Formula & Space group & Functional & Result & experimental value \\
\hline
BaMgCd₄P₄ & P3̄m1 & DFT-HSE06 & theoretical Eg (direct) 1.23 eV; theoretical fundamental gap including spin–orbit effects 1.11 eV & - \\
GeTe₂Se₂S₆O₁₈F₆ & P1̄ & HSE06+D3 & theoretical Eg (direct) 2.09 eV; mass density 3.11 g/cm³; signed distance to the hull of all other phases (positive above) 27 meV atom⁻¹ & - \\
Ca₂TiO₄ & Fd3̄m & DFT-HSE06 & theoretical Eg (direct) 5.86 eV; mass density 3.40 g/cm³; signed distance to the hull of all other phases (positive above) 105 meV atom⁻¹ & - \\
Mg₂HgTe₃ & P6₁ & DFT-HSE06 & theoretical Eg (direct) 2.03 eV & - \\
zinc-blende CdTe & F-43m & HSE06+D3 & theoretical Eg (direct) 1.69 eV; mass density 5.96 g/cm³; signed distance to the hull of all other phases (positive above) -250 meV atom⁻¹ & band gap 1.5 eV (zinc blende), density 5.85 g/cm³ (polycrystal, hot-pressed) \\
Li₂Ti₅Mo₃O₂₀ & Pnc2 & r2SCANh & theoretical Eg (direct) 2.40 eV; theoretical fundamental gap including spin–orbit effects 2.40 eV; mass density 4.56 g/cm³; signed distance to the hull of all other phases (positive above) 31 meV atom⁻¹ & - \\
Sn₂₃O₄₄ & P2/m & DFT-HSE06 & theoretical Eg (direct) 2.70 eV & - \\
LiCuAl₇O₁₄H₅ & R3m & DFT-HSE06 & theoretical Eg (direct) 4.18 eV & - \\
BeSiB₂N₄ & Pmn2₁ & DFT-HSE06 & theoretical Eg (direct) 6.59 eV; mass density 3.41 g/cm³; signed distance to the hull of all other phases (positive above) 147 meV atom⁻¹ & - \\
BeGa₂O₄ & Pnma & DFT-HSE06 & theoretical Eg (direct) 5.40 eV; mass density 5.60 g/cm³; signed distance to the hull of all other phases (positive above) 11 meV atom⁻¹ & - \\
Ca₂InGa₂GeSi₂O₁₂F & P2₁/m & DFT-HSE06 & theoretical Eg (direct) 5.20 eV & - \\
ZnSb₂ & P2₁/c & DFT-HSE06 & theoretical Eg (direct) 0.91 eV & - \\